When Li4Ni3Mn3W2O16 (Cm) (element: Mn) is calculated with PBEsol+U+V, the average Hubbard interaction ⟨U⟩ by the linear-response (LR) method is 6.94 eV, the mean linear-response V (metal–ligand) is 1.00 eV and the d-orbital contribution to the valence band maximum from PBEsol+U+V is 19 %.
When CaNiVO(PO4)2 (Pnma) (element: V) is calculated with PBEsol+U+V, the average Hubbard interaction ⟨U⟩ by the linear-response (LR) method is 6.55 eV, the mean linear-response V (metal–ligand) is 1.30 eV and the d-orbital contribution to the valence band maximum from PBEsol+U+V is 4 %.
When Cu2NiTeO6 (I2_12_12_1) (element: Cu) is calculated with PBEsol+U+V, the average Hubbard interaction ⟨U⟩ by the linear-response (LR) method is 9.37 eV, the mean linear-response V (metal–ligand) is 0.88 eV and the d-orbital contribution to the valence band maximum from PBEsol+U+V is 11 %.
When CoMn2O4 (I4_1/amd) (element: Mn) is calculated with PBEsol+U+V, the average Hubbard interaction ⟨U⟩ by the linear-response (LR) method is 6.78 eV, the mean linear-response V (metal–ligand) is 0.91 eV and the d-orbital contribution to the valence band maximum from PBEsol+U+V is 27 %.
When La6CoO12 (R-3) (element: Co) is calculated with PBEsol+U+V, the average Hubbard interaction ⟨U⟩ by the linear-response (LR) method is 8.17 eV, the mean linear-response V (metal–ligand) is 1.27 eV and the d-orbital contribution to the valence band maximum from PBEsol+U+V is 0.00 %.
We ran PBEsol+U+V on Fe2WO6 (Pbcn) (element: Fe) and found that its average Hubbard interaction ⟨U⟩ by the linear-response (LR) method is 6.46 eV, its mean linear-response V (metal–ligand) is 1.24 eV and its d-orbital contribution to the valence band maximum from PBEsol+U+V is 10 %.
We ran PBEsol+U+V on Dy3CrO6 (R-3) (element: Cr) and found that its average Hubbard interaction ⟨U⟩ by the linear-response (LR) method is 6.51 eV, its mean linear-response V (metal–ligand) is 0.91 eV and its d-orbital contribution to the valence band maximum from PBEsol+U+V is 8 %.
We ran PBEsol+U+V on Y2Ir2O7 (Fd-3m) (element: Ir) and found that its average Hubbard interaction ⟨U⟩ by the linear-response (LR) method is 5.08 eV, its mean linear-response V (metal–ligand) is 1.11 eV and its d-orbital contribution to the valence band maximum from PBEsol+U+V is 43 %.
When Lu3CuO6 (P-1) (element: Cu) is calculated with PBEsol+U+V, the average Hubbard interaction ⟨U⟩ by the linear-response (LR) method is 12.18 eV, the mean linear-response V (metal–ligand) is 1.18 eV and the d-orbital contribution to the valence band maximum from PBEsol+U+V is 0.00 %.
When Th2S3-type Ti2O3 (element: Ti) is calculated with PBEsol+U+V, the average Hubbard interaction ⟨U⟩ by the linear-response (LR) method is 6.24 eV, the mean linear-response V (metal–ligand) is 1.09 eV and the d-orbital contribution to the valence band maximum from PBEsol+U+V is 86 %.
When BaNd2CoO5 (Immm) (element: Co) is calculated with PBEsol+U+V, the average Hubbard interaction ⟨U⟩ by the linear-response (LR) method is 7.55 eV, the mean linear-response V (metal–ligand) is 0.70 eV and the d-orbital contribution to the valence band maximum from PBEsol+U+V is 17 %.